DFT results

formula; system; method; result
second intermediate in the aqueous cleavage of the Si-O bond of SiF3-OSn(OH)3 (a cluster model of a silicate of Sn) by water; "3 further explicit waters, in pure water, associative path; at this point: adduct"; B3LYP-D4/C-PCM; Si-O bond distance (bond to the leaving group) 1.634 Å
second reaction intermediate for cleavage of the Si–N bond in Si(NH₂)₂F-NHSiH₃ (silicon nitride cluster model) by HF₂⁻ in aqueous solution; "6 further explicit waters, etchant at 1 mol/L, associative path; at this point: adduct"; B3LYP-D4/C-PCM; "interatomic distance between Si and O in the new bond 1.946 Å; ∠(new ligand–central atom–leaving group) 172 deg"
TS2 (Si–O hydrolysis by H2O, SiO₂ model cluster Si(OH)F₂-OSiH₃, aqueous phase); "1 further explicit water, in pure water, associative path; at this point: H transfer"; B3LYP-D4/C-PCM; "Si-O bond distance (bond to the leaving group) 1.656 Å; imaginary-mode frequency νi (magnitude) 69 1/cm"
second transition state in the aqueous cleavage of the Si-O bond of Si(OH)3-OSO2OH (a cluster model of SiO2 in sulfuric acid) by HO2⁻ (keeping its O-O bond); "3 further explicit waters, etchant at 1 mol/L, associative path; at this point: 2 H transfers"; B3LYP-D4/C-PCM; "Si-O bond distance (bond to the leaving group) 1.823 Å; imaginary-mode frequency νi (magnitude) 449 1/cm"
second transition state of Si-O bond breaking during aqueous etching of SiO₂ with HF (modeled by the Si(OH)₂F-OSiH₃ cluster); "6 further explicit waters, etchant at 1 mol/L, associative path; at this point: H transfer"; B3LYP-D4/C-PCM; "Si-O bond distance (bond to the leaving group) 1.908 Å; imaginary-mode frequency νi (magnitude) 273 1/cm"
fourth transition state in the aqueous cleavage of the Si-O bond of SiF3-OAl(OH)3⁻ (a cluster model of a silicate of Al) by HF with H3O⁺; "3 further explicit waters, etchant at 1 mol/L, its parts already together, associative path; at this point: H transfer"; B3LYP-D4/C-PCM; "Si-O bond distance (bond to the leaving group) 1.816 Å; imaginary-mode frequency νi (magnitude) 290 1/cm"
third transition state in the aqueous cleavage of the Si-O bond of Si-OH at a corner of the cage Si4O6, whose other corners bear H (a cluster model of SiO2) by HF2⁻; "3 further explicit waters, etchant at 1 mol/L, associative path; at this point: Si-O breaks"; B3LYP-D4/C-PCM; "Si-O bond distance (bond to the leaving group) 2.940 Å; imaginary-mode frequency νi (magnitude) 72 1/cm"
first intermediate of Si–O bond scission in SiF₃-OSiH₃ (SiO₂ cluster model) by aqueous HF₂⁻; "no further explicit waters, etchant at 1 mol/L, associative path; at this point: adduct"; B3LYP-D4/C-PCM; Si-O bond distance (bond to the leaving group) 1.680 Å
second transition state in the aqueous cleavage of the Si-O bond of Si(OH)3-OH by water (helped by H2SO4); "3 further explicit waters, etchant at 1 mol/L, its parts already together, associative path; at this point: H transfer"; B3LYP-D4/C-PCM; "Si-O bond distance (bond to the leaving group) 1.921 Å; imaginary-mode frequency νi (magnitude) 565 1/cm"
first-formed intermediate in the aqueous reaction of HF with the SiO₂ model cluster Si(OH)F₂-OSiH₃ that cleaves the silicon–oxygen bond; "1 further explicit water, etchant at 1 mol/L, associative path; at this point: adduct"; B3LYP-D4/C-PCM; Si-O bond distance (bond to the leaving group) 1.709 Å